Formula & Space group & Theory & Volume [Å³/atom] \\
\hline
Pd2Ga2Al & P-3m1 & PET-OMat-S (machine-learned potential) & 17 \\
Sr2Au2AsPO8 & Amm2 & MACE-MPA-0 (machine-learned potential) & 15 \\